Calculated properties

Crystal & System & Method & Remark & Result \\
\hline
thermal ALD TiSi (substrate: TiSi(210) with b < c < a, termination: Si, pulse order: Ti(C$_6$H$_6$)$_2$, SiH$_2$Cl$_2$) & doses: 10 Pa for 2 s then 100 Pa for 10 s, with 5 s purges & a mean-field microkinetic model on r2SCAN+rVV10//rev-vdW-DF2 (worse than guessing on published processes) & this model missed its lab check; the model has no sink for the precursor's carbon, so any that stays limits growth; some by-products' volatility is assumed; no growth of TiSi, with solid SiC favoured; that may be false, as this functional puts deposition too far uphill & net Si gain per ALD cycle at a substrate temperature of 400 °C 0.00 atoms/nm²; net Ti gain per ALD cycle at a substrate temperature of 400 °C 0.00 atoms/nm² \\
thermal ALD of ZrSi2 on Si-terminated ZrSi2(021) (axes c < a < b) from Zr(CH3)2Cp2, then Si2Cl6, then H2 & doses: 10 Pa for 2 s then 100 Pa for 10 s then 100 Pa for 10 s, with 5 s purges & a mean-field microkinetic model on RPBE//rev-vdW-DF2 (worse than guessing on published processes) & this model missed its lab check; the model has no sink for the precursor's carbon, so any that stays limits growth; no growth of ZrSi2; that may be false, as this functional puts deposition too far uphill & net Si gain per ALD cycle at a substrate temperature of 400 °C 0.00 atoms/nm²; net Zr gain per ALD cycle at a substrate temperature of 400 °C 0.00 atoms/nm² \\
thermal ALD of Ti$_5$Si$_3$ on Si/Ti-terminated Ti$_5$Si$_3$(0001) from Ti(N(CH$_3$)$_2$)4, then SiH$_3$N(CH$_3$)$_2$ & doses: 10 Pa for 2 s then 100 Pa for 10 s, with 5 s purges & a mean-field microkinetic model on optB88-vdW//rev-vdW-DF2 (worse than guessing on published processes) & this model missed its lab check; the model has no sink for the precursor's carbon, so any that stays limits growth; no growth of Ti5Si3, with solid Si3N4 favoured; that may be false, as this functional puts deposition too far uphill & net Si gain per ALD cycle at a substrate temperature of 400 °C 0.00 atoms/nm²; net Ti gain per ALD cycle at a substrate temperature of 400 °C 0.00 atoms/nm² \\
TiF$_4$/purge/SiH$_4$/purge sequence for thermal ALD of TiSi$_2$ on Si-terminated C49-TiSi$_2$(021) (cell with a < c < b) & doses: 10 Pa for 2 s then 100 Pa for 10 s, with 5 s purges & a mean-field microkinetic model on optB88-vdW//rev-vdW-DF2 (worse than guessing on published processes) & this model missed its lab check; some by-products' volatility is assumed; no growth of TiSi2; that may be false, as this functional puts deposition too far uphill & net Si gain per ALD cycle at a substrate temperature of 100 °C 0.014 atoms/nm²; net Ti gain per ALD cycle at a substrate temperature of 100 °C 0.0072 atoms/nm² \\
thermal ALD of IrSi on Si-terminated IrSi(011) (axes b < a < c) from Ir(EtCp)(cod), then SiHCl3, then H2 & doses: 10 Pa for 2 s then 100 Pa for 10 s then 100 Pa for 10 s, with 5 s purges, cod: 1,5-cyclooctadiene & a mean-field microkinetic model on rev-vdW-DF2 (worse than guessing on published processes) & this model missed its lab check; growth from the precursor alone may be false; the model has no sink for the precursor's carbon, so any that stays limits growth; some by-products' volatility is assumed; no growth of IrSi, with solid C favoured; that may be false, as this functional puts deposition too far uphill & net Si gain per ALD cycle at a substrate temperature of 200 °C 0.0076 atoms/nm² \\
thermal ALD of TaSi2 on Si-terminated TaSi2(10-12) from TaH3Cp2, then Si2Cl6, then H2 & doses: 10 Pa for 2 s then 100 Pa for 10 s then 100 Pa for 10 s, with 5 s purges & a mean-field microkinetic model on r2SCAN+rVV10//rev-vdW-DF2 (worse than guessing on published processes) & this model missed its lab check; the model has no sink for the precursor's carbon, so any that stays limits growth; saturation is unsure, as dense layers rebuild the surface; no growth of TaSi2, with solid TaC favoured; that may be false, as this functional puts deposition too far uphill & net Si gain per ALD cycle at a substrate temperature of 100 °C 0.00 atoms/nm²; net Ta gain per ALD cycle at a substrate temperature of 100 °C 0.00 atoms/nm² \\
thermal ALD of Mo3Si on Si-terminated Mo3Si(110) from MoCl4, then SiH3N(CH3)2 & doses: 10 Pa for 2 s then 100 Pa for 10 s, with 5 s purges & a mean-field microkinetic model on r2SCAN+rVV10//rev-vdW-DF2 (worse than guessing on published processes) & this model missed its lab check; some by-products' volatility is assumed; saturation is unsure, as dense layers rebuild the surface; self-limited growth, off the film's composition, with solid C favoured & net Si gain per ALD cycle at a substrate temperature of 200 °C 10 atoms/nm² \\